Relaxed structures from a DFT study of interstitial H near the interface of Al2O3 on In-terminated InAs(001)

They can include metastable forms and reference structures, such as a clean host or a free molecule. Learned potentials proposed many of the starting structures, and made any amorphous part.

A periodic cell (Al62As40H3In48O104, charge +1), relaxed in HSE06:
257
Lattice="12.2171 0 0 0 12.2171 0 -0.1269 -0.2775 28.9809" pbc="T T T"
O 10.707 10.71 0.107
In 2.724 0.045 0.398
In 6.416 8.781 0.44
In 9.069 0.126 0.644
In 6.155 2.997 0.562
In 9.127 6.172 0.695
In 12.012 9.052 0.653
As 1.529 4.333 1.487
As 4.538 7.414 1.651
As 10.825 1.615 1.846
As 4.443 1.484 1.854
As 1.513 10.58 1.937
As 7.529 10.676 1.909
As 7.554 4.618 2.06
As 10.624 7.603 2.245
In 0.102 5.94 3.332
In 3.137 9.024 3.324
In 0.01 -0.014 3.431
In 5.993 -0.033 3.429
In 2.976 3.058 3.366
In 9.203 3.099 3.428
In 5.975 6.1 3.493
In 9.075 9.245 3.557
As 1.53 1.506 4.939
As 7.634 1.482 4.872
As 1.587 7.521 4.868
As 4.553 10.585 4.933
As 4.491 4.52 4.968
As 10.76 4.539 4.955
As 7.564 7.617 4.967
As 10.694 10.71 4.991
In 6.088 2.98 6.45
In 9.152 6.077 6.446
In 0 9.056 6.425
In 3.039 -0.058 6.457
In 9.116 -0.019 6.506
In 0.002 2.986 6.509
In 3.037 6.065 6.541
In 6.088 9.115 6.532
As 1.517 10.607 7.949
As 4.572 1.452 8.002
As 10.664 1.488 8.008
As 1.501 4.526 8.03
As 7.617 4.529 7.959
As 4.609 7.56 8.045
As 10.672 7.567 8.003
As 7.602 10.652 8.035
In -0.013 -0.076 9.487
In 3.048 3.009 9.545
In 9.123 3.012 9.523
In 3.095 9.149 9.507
In 6.067 -0.072 9.601
In 6.11 5.993 9.597
In 12.169 6.014 9.576
In 9.102 9.072 9.553
As 1.604 7.548 10.944
As 1.509 1.456 11.034
As 10.655 10.644 10.99
As 7.585 1.523 11.062
As 4.562 4.475 11.135
As 10.651 4.45 11.111
As 7.6 7.537 11.136
As 4.514 10.662 11.145
In 0.138 9.171 12.364
In 9.139 -0.021 12.517
In -0.054 2.865 12.633
In 3.016 6.063 12.625
In 3.073 0.114 12.696
In 6.035 2.911 12.725
In 9.185 6.021 12.67
In 5.933 8.981 12.665
As 11.04 7.51 13.819
As 7.594 10.61 13.913
As 1.315 10.853 14.011
As 1.546 4.38 14.103
As 10.647 1.321 14.23
As 7.559 4.508 14.197
As 4.465 7.467 14.303
As 4.71 1.323 14.418
In 9.264 8.963 15.034
H 8.242 7.529 15.333
In 2.943 9.434 15.362
In 8.852 2.667 15.568
In 3.369 3.247 15.639
In 0.106 5.967 15.558
In 11.863 11.858 15.943
In 6.377 11.589 16.021
In 6.222 5.823 16.098
O 10.885 9.971 16.238
O 7.379 1.336 16.269
O 4.667 10.047 16.404
O 4.215 4.995 16.619
O 10.784 5.741 16.78
O 1.619 6.65 16.963
O 6.408 7.734 16.957
O 1.441 -0.043 17.15
O 7.971 10.295 17.238
O 2.425 2.616 17.422
O 7.873 5.312 17.429
Al 4.978 8.627 17.419
O 1.802 9.461 17.422
O 11.592 1.346 17.627
O 9.393 3.031 17.561
Al 9.388 6.263 17.558
Al 3.145 5.929 17.694
O 9.291 8.057 17.674
Al 10.611 9.258 17.806
Al 1.088 1.507 17.93
Al 7.264 1.394 18.013
Al 7.581 8.66 17.977
Al 1.211 7.962 18.082
O 6.102 0.06 18.17
O 3.895 7.487 18.251
Al 1.947 10.977 18.321
Al 8.372 4.007 18.629
Al 8.631 11.185 18.614
O 8.74 0.698 18.665
Al 10.363 2.029 18.741
O 11.808 8.371 18.745
O 5.871 9.498 18.682
O 10.364 10.734 18.747
O 6.896 2.94 18.772
O 2.509 4.864 19.023
O 3.489 11.19 18.981
Al 2.821 3.117 19.104
Al 5.17 11.121 19.059
O 9.428 5.603 19.289
O 5.441 5.13 19.416
O 7.456 7.608 19.497
O 1.586 1.923 19.642
O 11.649 3.341 19.606
O 1.789 7.402 19.618
O 0.801 11.424 19.74
O 8.065 10.071 19.879
Al 5.763 3.543 20.014
O 4.23 2.603 20.058
O 9.297 3.193 20.083
Al 6.179 6.493 20.071
Al 11.235 11.478 20.076
O 12.009 5.976 20.244
Al 3.428 7.786 20.248
O 10.749 0.946 20.293
Al 10.707 4.701 20.253
Al 1.607 5.684 20.408
Al 6.514 9.094 20.42
Al 11.603 7.707 20.456
O 5.175 7.835 20.603
Al 8.843 6.606 20.755
O 5.596 10.718 20.801
Al 0.45 2.67 20.929
O 9.855 8.049 20.875
Al 1.597 -0.105 21.242
O 2.998 9.311 21.163
O 7.31 6.004 21.342
Al 9.87 2.107 21.377
O 1.398 4.146 21.448
O 3.029 6.399 21.376
Al 8.947 9.67 21.401
O 10.593 10.506 21.44
O 3.331 0.013 21.559
O 6.558 3.526 21.558
Al 4.171 1.641 21.652
O 5.864 1.076 21.759
O 9.912 5.386 21.764
O 0.24 8.22 21.885
Al 4.062 10.57 21.862
O 0.913 1.282 22.025
O 7.393 8.729 22.016
O 11.236 2.785 22.286
O 0.85 10.874 22.283
O 8.243 11.103 22.303
Al 6.547 11.737 22.313
O 8.655 1.533 22.435
Al 1.665 9.27 22.378
Al 6.926 4.989 22.742
Al 7.002 2.274 22.77
O 3.492 2.738 22.825
Al 3.939 6.368 22.868
O 5.142 5.082 23.001
Al 11.455 10.772 22.984
Al 1.414 4.462 23.214
O 5.297 10.83 23.154
O 0.138 5.666 23.339
O 10.819 0.192 23.442
Al 10.593 5.31 23.397
O 4.818 7.773 23.378
Al 6.542 8.029 23.434
Al 8.891 0.072 23.506
Al -0.09 1.566 23.468
O 2.937 10.309 23.544
O 7.913 3.786 23.602
Al 0.032 7.543 23.666
O 1.767 8.166 23.749
O 7.074 0.378 23.86
Al 4.505 3.671 23.87
O 7.242 6.45 23.946
O 2.742 5.457 23.957
O 10.476 6.963 24.088
O 11.542 9.441 24.119
O 5.811 2.542 24.162
O 0.836 3.096 24.226
Al 4.172 11.2 24.397
O 10.132 4.282 24.84
O 6.63 9.005 24.989
Al 2.624 9.091 25.007
O 8.949 11.233 25.001
O 4.313 0.523 25.127
O 0.648 0.789 25.159
Al 6.251 1.167 25.28
Al 8.428 3.531 25.282
O 4.343 4.45 25.549
Al 3.269 5.878 25.646
O 0.273 7.559 25.634
Al 7.449 10.452 25.566
O 7.909 1.844 25.727
Al 7.227 6.219 25.705
O 4.177 10.022 25.719
Al 1.166 2.373 25.803
Al 10.522 6.939 25.837
O 3.471 7.659 25.779
Al 11.947 9.305 25.856
O 1.422 10.102 25.978
O 7.138 4.496 26.143
Al 5.147 8.351 26.092
O 8.761 6.871 26.298
O 6.363 11.655 26.261
Al 0.713 11.74 26.404
Al 10.849 4.05 26.479
O 5.851 6.833 26.522
O 11.391 10.917 26.461
Al 9.697 11.132 26.622
Al 3.934 1.292 26.666
O 2.59 2.305 26.724
Al 5.542 3.914 26.702
O 5.484 2.122 26.787
O 11.403 5.674 26.805
O 10.571 8.461 26.832
O -0.074 2.954 26.945
O 9.404 3.276 27.013
O 8.39 9.935 27.024
O 2.209 5.63 27.051
Al 0.707 6.608 27.106
Al 5.011 10.876 27.072
Al 8.553 1.79 27.365
Al 8.88 8.293 27.372
O 9.494 0.326 27.602
O 5.456 9.31 27.686
O 3.936 -0.16 27.751
O 0.993 0.29 28.03
O 4.993 4.233 28.362
O 0.807 7.621 28.46
H 10.004 4.956 28.663
O 7.629 1.606 28.837
O 8.129 7.681 28.826
H 11.24 11.055 28.76
In 0.163 2.152 28.889
In 3.244 5.283 28.972

A periodic cell (Al62As40H2In48O104), relaxed in r2SCAN:
256
Lattice="12.2171 0 0 0 12.2171 0 -0.1269 -0.2775 28.9809" pbc="T T T"
In 3.35 5.551 -0.002
In 2.705 0.091 0.408
In 6.404 8.771 0.442
In 11.788 9.28 0.367
In 6.168 2.973 0.527
In 9.117 12.202 0.595
In 9.161 6.168 0.706
As 1.462 4.338 1.457
As 4.488 7.425 1.64
As 1.388 10.594 1.829
As 4.427 1.52 1.854
As 10.761 1.567 1.855
As 7.465 10.684 1.926
As 7.526 4.633 2.038
As 10.663 7.716 2.146
In 3.021 9.046 3.242
In 2.928 3.094 3.339
In 0.065 6 3.253
In -0.004 -0.014 3.426
In 5.942 -0.023 3.432
In 9.161 3.099 3.397
In 5.935 6.11 3.467
In 9.043 9.235 3.51
As 1.499 1.531 4.932
As 7.59 1.5 4.869
As 10.727 4.579 4.902
As 1.536 7.54 4.856
As 7.524 7.632 4.949
As 4.46 10.589 4.895
As 4.45 4.54 4.962
As 10.644 10.72 4.978
In 2.993 -0.044 6.447
In 6.052 3.004 6.438
In 9.12 6.096 6.413
In 12.166 9.073 6.405
In 9.079 0.002 6.491
In 12.172 3.024 6.472
In 2.999 6.095 6.523
In 6.027 9.14 6.49
As 7.582 4.565 7.949
As 1.461 10.627 7.945
As 4.535 1.468 7.993
As 10.62 1.526 7.995
As 1.458 4.552 8.018
As 4.569 7.588 8.041
As 10.623 7.587 8.001
As 7.551 10.67 8.013
In 12.14 -0.059 9.475
In 3.013 3.031 9.523
In 9.092 3.061 9.515
In 9.054 9.104 9.546
In 3.039 9.168 9.498
In 6.033 -0.05 9.59
In 6.089 6.035 9.592
In 12.122 6.03 9.569
As 1.544 7.574 10.949
As 1.455 1.481 11.007
As 7.565 1.548 11.048
As 10.604 10.668 11.012
As 4.537 4.498 11.116
As 10.606 4.49 11.138
As 4.492 10.66 11.133
As 7.565 7.583 11.157
In 0.071 9.17 12.401
In 9.108 0.029 12.547
In 2.973 0.055 12.624
In 12.118 2.871 12.632
In 3.001 6.099 12.597
In 6.045 2.959 12.7
In 9.17 6.105 12.707
In 5.903 9.01 12.717
As 10.941 7.613 13.943
As 7.488 10.742 13.952
As 1.274 10.851 14.036
As 1.518 4.413 14.058
As 7.564 4.53 14.198
As 10.651 1.335 14.276
As 4.544 1.414 14.319
As 4.436 7.451 14.314
H 8.081 7.682 15.217
In 9.126 9.128 15.158
In 2.896 9.395 15.373
In 0.082 5.982 15.529
In 8.913 2.762 15.613
In 3.27 3.289 15.651
In 6.046 11.927 15.806
In 11.859 11.853 16.014
O 7.352 1.467 16.221
In 6.22 5.706 16.156
O 10.942 9.94 16.243
O 4.639 10.033 16.372
O 4.196 4.967 16.645
O 10.762 5.429 16.677
O 1.599 6.618 16.971
O 6.415 7.629 16.952
O 1.499 -0.045 17.153
O 8.29 10.049 17.259
Al 5.021 8.614 17.372
O 1.78 9.444 17.415
O 2.423 2.603 17.457
O 7.892 5.196 17.462
Al 9.462 6.067 17.547
O 9.414 2.966 17.644
O 9.382 7.838 17.611
O 11.607 1.273 17.702
Al 3.137 5.929 17.713
Al 10.58 9.194 17.79
Al 7.668 8.488 17.911
O 6.097 0.044 18.022
Al 7.302 1.357 17.963
Al 1.108 1.472 17.978
Al 1.202 7.944 18.081
O 3.909 7.493 18.213
Al 1.981 10.953 18.315
O 8.758 0.613 18.609
O 5.994 9.481 18.587
Al 8.724 11.095 18.606
Al 8.388 3.919 18.722
O 11.799 8.31 18.737
Al 10.366 1.949 18.82
O 6.909 2.864 18.806
O 10.456 10.678 18.765
O 3.546 11.123 18.942
O 2.535 4.843 19.048
Al 5.234 11.078 18.958
Al 2.847 3.094 19.138
O 9.463 5.495 19.31
O 5.478 5.129 19.371
O 7.533 7.574 19.482
O 1.819 7.375 19.601
O 1.618 1.895 19.688
O 11.66 3.284 19.654
O 0.859 11.43 19.733
O 8.123 10.096 19.928
Al 5.773 3.543 19.992
Al 6.208 6.497 20.047
O 4.272 2.569 20.073
Al 11.296 11.416 20.106
O 9.289 3.076 20.18
Al 3.457 7.788 20.232
Al 10.74 4.647 20.321
O 12.031 5.942 20.265
O 10.725 0.86 20.358
Al 1.637 5.676 20.429
Al 6.579 9.115 20.375
Al 11.627 7.686 20.466
O 5.217 7.863 20.523
Al 8.87 6.58 20.743
O 5.639 10.719 20.709
O 9.882 8.017 20.879
Al 0.483 2.663 20.986
O 3.02 9.31 21.132
Al 1.644 -0.073 21.24
O 7.322 6.02 21.336
O 3.082 6.39 21.362
Al 8.994 9.66 21.441
O 3.39 0.018 21.512
Al 9.872 1.999 21.497
O 6.567 3.565 21.533
O 1.429 4.145 21.486
O 10.656 10.445 21.455
Al 4.271 1.606 21.68
O 9.915 5.366 21.784
Al 4.117 10.574 21.752
O 5.987 1.046 21.879
O 0.294 8.214 21.867
O 7.407 8.753 22.005
O 0.972 1.292 22.072
O 11.253 2.751 22.321
O 0.887 10.89 22.255
Al 1.714 9.284 22.389
O 8.358 11.098 22.372
Al 6.646 11.683 22.419
O 8.646 1.497 22.64
Al 7.064 2.388 22.744
O 3.58 2.693 22.843
Al 6.938 5.079 22.774
Al 3.953 6.365 22.882
O 5.161 5.07 23.036
Al 11.505 10.776 22.989
O 5.285 10.788 23.074
Al 1.412 4.499 23.252
O 0.131 5.688 23.34
O 4.839 7.785 23.306
O 10.878 0.191 23.441
Al 10.586 5.336 23.423
Al -0.035 1.557 23.521
Al 6.547 8.109 23.453
O 2.937 10.309 23.539
O 7.933 3.86 23.589
Al 8.978 -0.004 23.692
Al 0.053 7.569 23.669
O 1.807 8.152 23.745
Al 4.581 3.622 23.9
O 2.742 5.487 23.968
O 7.251 6.513 23.96
O 7.095 -0.031 24.13
O 10.464 6.993 24.081
O 11.612 9.433 24.092
O 5.913 2.472 24.155
O 0.861 3.125 24.249
Al 4.198 11.193 24.358
O 10.142 4.292 24.85
Al 2.665 9.102 25.001
O 6.613 9.11 24.968
O 4.352 0.518 25.108
O 0.698 0.816 25.169
O 9.138 11.187 25.159
Al 6.288 1.115 25.345
Al 8.444 3.539 25.285
O 4.37 4.456 25.543
Al 7.469 10.63 25.521
O 0.272 7.576 25.621
O 7.957 1.831 25.684
Al 3.285 5.893 25.655
Al 7.25 6.248 25.724
O 4.218 10.055 25.712
Al 1.186 2.409 25.835
Al 10.504 6.988 25.833
O 3.521 7.671 25.762
Al 11.988 9.34 25.84
O 1.482 10.113 25.965
O 7.14 4.51 26.123
Al 5.185 8.403 26.117
O 8.774 6.874 26.342
Al 0.755 11.753 26.419
Al 10.841 4.083 26.509
O 5.885 6.877 26.542
O 11.471 10.919 26.479
O 6.379 11.733 26.451
Al 3.944 1.302 26.647
O 2.647 2.381 26.693
Al 5.555 3.936 26.722
O 5.497 2.146 26.781
O 11.383 5.718 26.816
O 10.531 8.538 26.759
Al 9.782 10.929 26.934
O -0.072 2.988 26.955
O 9.393 3.291 27.018
O 8.217 9.902 27.015
O 2.2 5.667 27.05
Al 0.695 6.65 27.107
Al 5.007 10.895 27.12
Al 8.586 1.758 27.351
Al 8.844 8.343 27.413
O 9.547 0.336 27.606
O 3.893 -0.134 27.741
O 5.362 9.309 27.742
O 1.038 0.375 28.003
O 4.993 4.259 28.369
O 0.725 7.735 28.413
O 10.11 10.246 28.726
O 7.631 1.602 28.809
H 10.083 4.862 28.787
O 8.093 7.626 28.835
In 0.055 2.107 28.887
